* Si_Hf near the o-phase Hf0.5Zr0.5O2(100)/amorphous SiO2 heterointerface, interface 1, 4.5 Å deep in orthorhombic Hf0.5Zr0.5O2, O coordination 7: DFT (r2SCAN) (remark: one site in one model; shallow levels aren't counted) thermodynamically stable charge state at EF = E_VBM of orthorhombic Hf0.5Zr0.5O2 0.00 e, most stable charge state for EF at the conduction band minimum of orthorhombic Hf0.5Zr0.5O2 -2 e